Within r²SCAN, La<sub>2</sub>PI<sub>2</sub> (space group P-3m1) is found to have a ρ<sub>ph</sub>(300 K) along the best-conducting direction (r2SCAN) of 36.99 μΩ cm.

TaSeBr2 (space group Cmcm) was studied in rev-vdW-DF2, where its average volume per atom equals 27.7 A^3/atom.

Within G0W0 with spin-orbit coupling, Tl<sub>3</sub>BH<sub>4</sub>Br<sub>2</sub> (space group Cmcm) is found to have a calculated band gap of 3.88 eV.

V<sub>2</sub>Nb (space group Fd-3m) was studied in r²SCAN, where its average volume per atom equals 15.1 A^3/atom.

Within HSE, InBiAg<sub>2</sub>Te<sub>4</sub> (space group I-42m) is found to have a calculated band gap of 0.93 eV.

Na2CuP (space group Cmcm) (gap: own, wavelength: 589, thickness: 500) was studied in r2SCAN+rVV10, where its calculated optical absorption edge minus bandgap equals 0.44 eV, its calculated Kane parameter E<sub>p</sub> for the transition across the lowest direct bandgap equals 0.56 eV, its variation of the optical absorption onset with polarisation equals 0.45 eV, its photovoltaic efficiency limit for an absorber thickness of 500 nm equals 19.2 %, its refractive index at 589 nm equals 2.66 and its Δn at 589 nm equals 1.942.

MgCN<sub>2</sub> (space group P6<sub>3</sub>/mmc) was studied in HSE, where its calculated band gap equals 5.04 eV.

Within r2SCAN+D4, AcAsS (space group Pnma) is found to have a magnetization M of 0.00 μB/atom.

Within r2SCAN+rVV10, Sn<sub>2</sub>SrSe<sub>3</sub> (space group P-3m1) is found to have a m<sub>h</sub>* along the heaviest direction of 0.31 m_0, an energy separation to the next band at the valence band maximum of 1.82 eV, a smallest vertical gap to the next band up among states near the conduction band edge of 1.05 eV, a smallest separation ΔE<sub>min</sub> to the next band for near-edge hole states of 1.59 eV and a largest effective mass of either carrier type along any direction of 0.42 m_0.

ThSrSb (space group I4/mmm) was studied in r2SCAN+rVV10, where its average volume per atom equals 33.4 A^3/atom.

AlRe<sub>2</sub>Ta (space group Fm-3m) was studied in GGA-PBEsol, where its lowest principal resistivity ρ<sub>min</sub> at 300 K (phonon scattering only) equals 11.19 μΩ cm, its ratio of the largest to the smallest principal resistivity equals 1.00, its resistivity due to phonon scattering at 77 K, calculated with Ziman's formula equals 1.84 μΩ cm, its temperature coefficient of the phonon-limited resistivity at 300 K equals 0.36 % per K, its Drude scattering time τ at 300 K equals 11.4 fs and its plasma frequency (PBEsol) equals 6.20 eV.

TiNbPS (space group P3m1) was studied in r²SCAN, where its average volume per atom equals 15.5 A^3/atom.